Simulation summary

## CsKSb$_2$SSe$_3$ (P1)
LAK results
enthalpy of mixing ΔH$_{mix}$ from the P1 end members K$_2$Sb$_2$SSe$_3$ and Cs$_2$Sb$_2$SSe$_3$: 24.26 meV/atom